1. AgH3NBr (P21/m), (010) surface, 8.9 Å film: HSE06 hybrid DFT distance between the film's outermost nuclei 7.917 Å, shortest distance between two atoms 1.013 Å
2. CoMgK₂H₆ (112̄0) (P3̄m1), 11.5 Å film: r2SCAN meta-GGA distance between the film's outermost nuclei 10.55 Å, shortest distance between two atoms 1.550 Å
3. AcOH (1 1 0) (F4̄3m), 10.3 Å film: HSE06 hybrid DFT distance between the film's outermost nuclei 8.861 Å, shortest distance between two atoms 2.386 Å
4. CaHSBr (112̄0) (P6₃mc), 10.8 Å film: HSE06 hybrid DFT distance between the film's outermost nuclei 9.020 Å, shortest distance between two atoms 1.342 Å
5. dittmarite-type KH₂MnPO₅ (1 0 0), 11.3 Å film: r2SCAN meta-GGA (remark: not the ground state) distance between the film's outermost nuclei 10.35 Å, shortest distance between two atoms 0.980 Å
6. RuMg₃ (1 0 0) (I4/mmm), 6.1 Å film: r2SCAN meta-GGA (remark: doubtful: the cell's symmetry or starting geometry may have kept it from a lower structure) distance between the film's outermost nuclei 4.975 Å
7. Na5HCl4 (R-3m), (11-20) surface, 3.9 Å film: HSE06 hybrid DFT distance between the film's outermost nuclei 2.212 Å, shortest distance between two atoms 2.129 Å
8. Bi₂Ca₃NaH (1 0 0) (Immm), 11.5 Å film: r2SCAN meta-GGA distance between the film's outermost nuclei 10.94 Å, shortest distance between two atoms 2.253 Å
9. SrHOI (Pnma), (010) surface, 10.5 Å film: HSE06 hybrid DFT distance between the film's outermost nuclei 9.924 Å, shortest distance between two atoms 0.957 Å
10. CsHS2O7 (P-1), (010) surface, 7.6 Å film: HSE06 hybrid DFT distance between the film's outermost nuclei 7.017 Å, shortest distance between two atoms 1.013 Å
11. CdRb₂SbH (0 1 0) (P2₁/m), 7.1 Å film: r2SCAN meta-GGA distance between the film's outermost nuclei 5.967 Å, shortest distance between two atoms 1.870 Å
12. ordered Mg₀.₂Hg₀.₈Te (0 1 0) (R3m), 6.9 Å film: r2SCAN meta-GGA (remark: doubtful: the cell's symmetry or starting geometry may have kept it from a lower structure) distance between the film's outermost nuclei 5.082 Å
13. YHOSe (P21/m), (110) surface, 12.5 Å film: HSE06 hybrid DFT distance between the film's outermost nuclei 11.00 Å, shortest distance between two atoms 0.968 Å
14. ordered Cs₀.₅Rb₀.₅HCl₂ (1 0 0) (I422), 7.2 Å film: HSE06 hybrid DFT distance between the film's outermost nuclei 5.993 Å, shortest distance between two atoms 1.365 Å
15. Cs2SiH6 (P-3m1), (11-20) surface, 11.5 Å film: HSE06 hybrid DFT distance between the film's outermost nuclei 10.63 Å, shortest distance between two atoms 1.555 Å
16. Rb5H3Cl2 (C2/m), (010) surface, 8.7 Å film: HSE06 hybrid DFT distance between the film's outermost nuclei 7.096 Å, shortest distance between two atoms 2.835 Å
17. CaHOF (1 0 0) (Pmn2₁), 10.6 Å film: HSE06 hybrid DFT distance between the film's outermost nuclei 9.359 Å, shortest distance between two atoms 0.963 Å
18. Rb₂HOCl (0 1 0) (P2₁/m), 8.8 Å film: HSE06 hybrid DFT distance between the film's outermost nuclei 8.702 Å, shortest distance between two atoms 0.963 Å
19. RbCsHCl (112̄0) (R3m), 6.8 Å film: HSE06 hybrid DFT distance between the film's outermost nuclei 4.853 Å, shortest distance between two atoms 2.929 Å
20. ZrNH (1 1 0) (F4̄3m), 8.8 Å film: HSE06 hybrid DFT distance between the film's outermost nuclei 7.712 Å, shortest distance between two atoms 1.948 Å
21. CoAg3Al3 (R3m), (11-20) surface, 7.1 Å film: r2SCAN meta-GGA distance between the film's outermost nuclei 5.921 Å, shortest distance between two atoms 2.212 Å
22. C49 HfGe₂ (1 0 0), 9.5 Å film: r2SCAN meta-GGA (remark: doubtful: the cell's symmetry or starting geometry may have kept it from a lower structure) distance between the film's outermost nuclei 7.780 Å
23. HfTeH₂ (112̄0) (R3m), 7.1 Å film: HSE06 hybrid DFT distance between the film's outermost nuclei 6.258 Å, shortest distance between two atoms 1.882 Å
24. MgBaAsH (1 0 0) (P4/nmm), 11.0 Å film: HSE06 hybrid DFT distance between the film's outermost nuclei 8.802 Å, shortest distance between two atoms 2.489 Å